## BaCdS2 (space group Pnma)
r²SCAN results
ΔEf: -1.62 eV/atom

## strontium metaniobate (space group P6₃/m)
r²SCAN results
ΔEf: -3.10 eV/atom

## PbO2 (space group I41/amd)
r²SCAN results
ΔEf: -0.89 eV/atom
measured: PbO2 (plattnerite, P42/mnm): formation enthalpy -277.4 kJ/mol (298.15 K)

## ordered Zr₀.₅Ti₀.₅Fe₂ (space group F4̄3m)
r²SCAN results
ΔEf: -0.21 eV/atom

## Ge₂SiO₆ (space group Cm)
r2SCAN+rVV10 results
ΔEf: -2.16 eV/atom

## TaTlK₂S₄ (space group I4̄2m)
r²SCAN results
ΔEf: -1.25 eV/atom

## W₂LuRbO₈ (space group P4/nnc)
HSE results
ΔEf: -2.52 eV/atom

## NbBaF₇ (space group P2₁/m)
r²SCAN results
ΔEf: -3.74 eV/atom

## MnCoCsO₄ (space group R3)
r2SCAN+U results
ΔEf: -1.50 eV/atom

## Ni₃NaO₆ (space group C2/m)
r²SCAN results
ΔEf: -1.08 eV/atom

## nickel monosilicide (space group Pmmn)
r²SCAN results
ΔEf: -0.41 eV/atom
measured: NiSi (Pnma): formation enthalpy -0.444 eV/atom (298 K)

## MgEu (space group Pm3̄m)
GGA-PBE results
ΔEf: -0.12 eV/atom